Computed values

| formula | symmetry | theory | remark | energy of mixing from Ag2SrSnCl6 and Au2SrSnCl6 in the R3 structure [meV/atom] |
|---|---|---|---|---|
| rhombohedral AgAuSrSnCl6 | R3 | GGA-PBEsol | doubtful: the cell and its end members may not have kept one structure | 1.441 |